Simulation summary

When the (112̄0) facet of Al2 C1 N1 Ta4 (P3̄m1) (d_slab = 6.0 Å) is calculated with r2SCAN meta-GGA, the work function is 3.8 eV.
When the (101) facet of Au2 Br1 Cs3 (P4/mmm) (d_slab = 8.0 Å) is calculated with HSE06 hybrid DFT, the ionization potential is 3.2 eV.